With r2SCAN+rVV10, we obtain for an O atom (bonded to C, and to Hf of the surface) of intact adsorbed acetic acid on hydroxylated (-111) facet of m-HfO2 bearing 2.3 terminal and 2.3 bridging OH groups plus 2.3 adsorbed H2O per nm² (coverage 0.76 × 10¹⁴ cm⁻²) (remark: at best metastable, as a reacted form is lower) a bond length O-C of 1.25 Å, a bond length O-Hf (to the surface) of 2.26 Å and a height above the adsorbate-free surface's top heavy atom of 0.3 Å.

With r2SCAN+rVV10, we obtain for an O atom (in CO; bonded to C, and to 2 W of the surface) of reacted COS (split into CO (on W) and S (on W)) on clean (110) surface of tungsten (coverage 0.88 × 10¹⁴ cm⁻²) (remark: other products may be lower) a bond length O-C of 1.28 Å, a shortest bond length O-W (to the surface) of 2.28 Å, a longest bond length O-W (to the surface) of 2.36 Å and a height above the adsorbate-free surface's top heavy atom of 1.9 Å.